Calculated properties

Crystal  Symmetry  System  Method  Remark  Result
Sc5GaTe4  I4/m  -  DFT-PBEsol  -  density of states within about 0.2 eV of the Fermi energy 0.494 states/eV per atom
BaPdSiGe2  I4mm  +1.5% (001) biaxial strain  DFT (LDA)  -  density of states within about 0.2 eV of the Fermi energy 0.392 states/eV per atom
UNi4Al  F-43m  -  hybrid DFT (HSE06)  -  density of states within about 0.2 eV of the Fermi energy 0.617 states/eV per atom
ytterbium arsenide  Fm-3m  -  SCAN+rVV10  -  density of states within about 0.2 eV of the Fermi energy 0.089 states/eV per atom
TaMo2Se2Te4  P3m1  -  DFT (r2SCAN)  -  density of states within about 0.2 eV of the Fermi energy 0.435 states/eV per atom
Sc4BiS3  I4/mmm  -  MS0  -  density of states within about 0.2 eV of the Fermi energy 0.474 states/eV per atom
Ta2Se3  P21/m  uniaxial [100] strain of +1.5%  optB88-vdW  -  density of states within about 0.2 eV of the Fermi energy 0.428 states/eV per atom
Pd7Pb  Fm-3m  pressure: 8 GPa  r2SCAN+SOC  -  density of states within about 0.2 eV of the Fermi energy 1.079 states/eV per atom
Ir2PtAl3  P4/mmm  lattice parameters set to Co2PtAl3 values  DFT-PBEsol  -  density of states within about 0.2 eV of the Fermi energy 0.191 states/eV per atom; GH 140.2 GPa; VRH-averaged elastic modulus E 373.1 GPa; elastic tensor component C11 607.9 GPa; elastic tensor component C12 206.5 GPa; elastic tensor component C13 318.8 GPa
UHg2  P6/mmm  (0001) biaxial strain, ε∥ = +3.6%, ε⊥ = 0  DFT-PBEsol  -  density of states within about 0.2 eV of the Fermi energy 1.446 states/eV per atom; Fermi velocity averaged over the Fermi surface 2.002 10⁵ m/s; spin polarization near the Fermi level 63.01 %; highest spin moment of any atom 2.683 μ_B; ΔE vs. the undeformed cell 36.67 meV atom⁻¹; average in-plane stress (tensile positive) 6.728 GPa
WNi4Al3  I4/mmm  -  mBEEF  -  density of states within about 0.2 eV of the Fermi energy 0.503 states/eV per atom
Hf2CrSi2  C2/m  -  DFT (r2SCAN)  -  density of states within about 0.2 eV of the Fermi energy 0.473 states/eV per atom; spin polarization near the Fermi level 0.00 %; highest spin moment of any atom 1.763 μ_B
SrMoS3  Pm-3m  pressure: 6 GPa  r2SCAN+SOC  -  density of states within about 0.2 eV of the Fermi energy 0.460 states/eV per atom
ordered Hf0.5Ti0.5NbSi2  Pmmm  -  r2SCAN+SOC  -  density of states within about 0.2 eV of the Fermi energy 0.494 states/eV per atom
Co7Cu  Fm-3m  -  LDA (VWN)  -  density of states within about 0.2 eV of the Fermi energy 1.167 states/eV per atom; spin polarization near the Fermi level -71.62 %; highest spin moment of any atom 1.581 μ_B
Zr3Se2  I4/mmm  -  rVV10  -  density of states within about 0.2 eV of the Fermi energy 0.408 states/eV per atom; GH 43.29 GPa; VRH-averaged elastic modulus E 105.6 GPa; elastic tensor component C11 166.1 GPa; elastic tensor component C12 91.80 GPa; elastic tensor component C13 29.91 GPa
Y3Rh2PtIn3  P-62m  -  DFT (r2SCAN)  doubtful  density of states within about 0.2 eV of the Fermi energy 0.582 states/eV per atom
InPd6Te  P4/mmm  uniaxial [110] strain of +2%  hybrid DFT (HSE06)  -  density of states within about 0.2 eV of the Fermi energy 0.306 states/eV per atom; ΔE vs. the undeformed cell 2.434 meV atom⁻¹; tension-positive uniaxial stress 2.360 GPa
Ir7Hg  Fm-3m  -  hybrid DFT (HSE06)  doubtful  density of states within about 0.2 eV of the Fermi energy 0.543 states/eV per atom
NbAl3CN3  P3m1  -  TPSS  -  density of states within about 0.2 eV of the Fermi energy 0.251 states/eV per atom
YFeI  P-3m1  on the lattice of YGaI  DFT (LDA)  -  density of states within about 0.2 eV of the Fermi energy 0.424 states/eV per atom; spin polarization near the Fermi level -53.28 %; highest spin moment of any atom 1.374 μ_B
Fe2Ni7  P-62m  (10-10) biaxial strain, ε∥ = +2.4%, ε⊥ = 0  DFT (r2SCAN)  -  density of states within about 0.2 eV of the Fermi energy 0.864 states/eV per atom; spin polarization near the Fermi level -66.68 %; highest spin moment of any atom 3.037 μ_B; ΔE vs. the undeformed cell 16.61 meV atom⁻¹; average in-plane stress (tensile positive) 9.925 GPa
CuAu2In2  P-3m1  -  BLYP  -  density of states within about 0.2 eV of the Fermi energy 0.238 states/eV per atom
SrPd2In  Pmma  -  WC  -  density of states within about 0.2 eV of the Fermi energy 0.408 states/eV per atom
TiMnSb  P4/nmm  [001], [100] shear strain component = +1.12%  DFT (r2SCAN)  -  density of states within about 0.2 eV of the Fermi energy 0.455 states/eV per atom; ΔE vs. the undeformed cell 0.202 meV atom⁻¹; shear stress component 0.333 GPa
Ba4Pd  Fdd2  -  DFT-PBEsol  -  density of states within about 0.2 eV of the Fermi energy 0.874 states/eV per atom
Sc4PdPt2Ga  R-3m  uniaxial [0001] strain of +1.5%  r2SCAN+SOC  -  density of states within about 0.2 eV of the Fermi energy 0.539 states/eV per atom; ΔE vs. the undeformed cell 1.784 meV atom⁻¹; tension-positive uniaxial stress 2.121 GPa
Nb4TaC5  I4/m  on the lattice of Hf4TaC5  hybrid DFT (HSE06)  -  density of states within about 0.2 eV of the Fermi energy 0.325 states/eV per atom
MgTaAu6  P4/mmm  -  DFT (r2SCAN)  -  density of states within about 0.2 eV of the Fermi energy 0.559 states/eV per atom
LuAu2  P6/mmm  uniaxial [0001] strain of +2.4%  OFR2  -  density of states within about 0.2 eV of the Fermi energy 0.581 states/eV per atom; Fermi velocity averaged over the Fermi surface 6.011 10⁵ m/s; tension-positive uniaxial stress 2.493 GPa
Mo2VSe6  C2/m  -  r2SCAN+rVV10  -  density of states within about 0.2 eV of the Fermi energy 0.405 states/eV per atom; spin polarization near the Fermi level 44.16 %; highest spin moment of any atom 1.064 μ_B
MnFeNi2  Pmmm  -  DFT-PBEsol  not the ground state  density of states within about 0.2 eV of the Fermi energy 1.242 states/eV per atom; Fermi velocity averaged over the Fermi surface 2.261 10⁵ m/s; spin polarization near the Fermi level 39.25 %; highest spin moment of any atom 2.284 μ_B